Calculated properties

| Crystal | Symmetry | Method | Magnetization [T] | Spin polarization of the density of states at the Fermi level [%] |
|---|---|---|---|---|
| AuMo₄V₅ | No. 123 | r2SCAN | 0.16 | 21 |